PBEsol predicts that Ag3 cluster adsorbed on clean RuO2(110) (lowest-energy 3D or upright configuration) (remark: the slab's magnetism may be an artefact) has a shortest intracluster Ag–Ag distance of 2.60 Å, a closest contact with a surface O atom of 2.10 Å, a cluster net charge from Bader analysis of 0.67 e, a net Hirshfeld spin moment of the cluster of 0.0 Bohr magnetons and an adhesion energy from a single-point free-cluster reference at the supported geometry (positive if bound) of 3.67 eV.